DFT results

CO2 (carbon dioxide) [C2]
functional: WC
remark: doubtful: it includes the strain energy of another functional's geometry
formation enthalpy: -0.95 eV atom⁻¹

Ti3N [R-3c]
functional: rMS-RPBEl
electronic DOS in a window of about ±0.4 eV centered on the Fermi energy: 0.747 states/eV per atom